r2SCAN+D3(BJ) run on tin dioxide (P6_3mc), sheet, 5 layers thick (remark: doubtful) finished: CBM depth below vacuum = 6.3 eV [lab value: SnO2 (P42/mnm): electron affinity 4.8 eV]
PBE0 run on Sn3PbO8 (Cmmm) finished: computed energy gap = 2.5 eV
r²SCAN run on GeSiO4(001) surface (P2/c), 9.3 Å slab finished: computed E_g^dir = 3.797 eV
PBEsol+D3(BJ) run on Sb2SeTe2 (R3m), Va_Te^0 (3-fold site), 35-atom simulation cell finished: computed energy gap between occupied and unoccupied states = 0.146 eV
PBE run on AlIn2P2Sb (Imm2) finished: CBM effective mass = 0.07 m0
PBEsol run on mercury(11-20) surface (P6/mmm), 11.2 Å slab finished: density of states within about 0.2 eV of the Fermi energy = 0.190 states/eV per atom
WC run on WGeSi(110) surface (I4mm), 13.9 Å slab (remark: doubtful: it includes the strain energy of another functional's geometry) finished: specific surface energy = 2.2 J/m²
PBEsol run on Ti2CuAl (P4/mmm), neutral Cu vacancy, 32-atom cell, from the pure elements finished: formation energy E_f = 2.2 eV
SevenNet-l3i5+D3(BJ) (machine-learned potential) run on In2SeS (R3m) finished: bulk modulus K = 32 GPa
PBE run on Pt3PdGeSi3 (Pm) finished: crystallographic density D_x = 11.24 g/cm^3, average nearest-neighbor distance ⟨d_NN⟩ = 2.456 Å, lattice parameter a = 5.685 Å, length of lattice vector b = 3.624 Å, unit-cell parameter c = 6.087 Å, interaxial angle β in the conventional cell = 90.16 deg
PBE run on SnGeP4O14 (P1), Si_P (site 3 of 4), x_Si = 12.5% finished: computed largest gap near E_F = 3.865 eV, computed energy gap between occupied and unoccupied states = 0.000 eV
PBE run on PbCdTe2 (R-3m) finished: lowest optical phonon frequency at Γ (imaginary shown as negative) = 35.31 cm-1
PBEsol run on CoVSi (F-43m) finished: CBM effective mass = 0.35 m0
LDA run on tetragonal strontium titanate(100) surface, 5.4 Å slab finished: CBM depth below vacuum = 2.6 eV [lab value: SrTiO3 (Pm-3m): electron affinity 3.9 eV]
r²SCAN run on Mg2GaAl3O8 (P1), neutral Mg vacancy (site 2 of 2), 28-atom cell, from the pure elements finished: formation energy E_f = 9.0 eV
PBE run on LT-PtTiGe(110) surface, 4.2 Å slab finished: VBM depth below vacuum = 4.3 eV
r²SCAN run on Al5Ni(001) surface (P2/m), 12.9 Å slab (remark: doubtful: the cells may differ in a second way, such as a distortion that only some of them made, so their differences needn't come from the stated change) finished: specific surface energy = 0.9 J/m²
r²SCAN run on NbTi3CN3(11-20) surface (R3m), 6.0 Å slab finished: E_vac − E_F = 3.4 eV
vdW-DF-cx run on Ge2PBr (Pmn2_1), sheet, 2 layers thick finished: VBM depth below vacuum = 5.4 eV
PBEsol run on Ba2PCl(11-20) surface (R-3m), 4.6 Å slab (remark: doubtful: it includes the strain energy of another functional's geometry) finished: specific surface energy = 0.5 J/m²
LDA run on Ni2TlS2 (I4/mmm), (101) surface, 3.6 Å film (remark: doubtful: it includes the strain energy of another functional's geometry) finished: specific surface energy = 0.6 J/m²
PBEsol run on zinc silicate (Pbam) finished: lowest optical phonon frequency at Γ (imaginary shown as negative) = 77.09 cm-1
PBEsol run on In2NAs (R3m), Cd substituting for In (3-fold site), 1 in 14 finished: energy of substitution = 0.3 eV
PBEsol run on rock-salt scandium nitride(001) surface, 17.9 Å slab finished: average nearest-neighbor distance ⟨d_NN⟩ = 2.206 Å, film thickness (nucleus to nucleus) = 15.56 Å, closest atom–atom distance = 2.165 Å